Computed values

Crystal & Space group & System & Functional & Minimum optical phonon frequency ω$_{min}$ at the Γ point (imaginary modes negative) [cm^-1] \\
\hline
1T-NbTe2 & P-3m1 & +1.12% shear strain between [1-100] and [0001] & optB88-vdW & 106.5 \\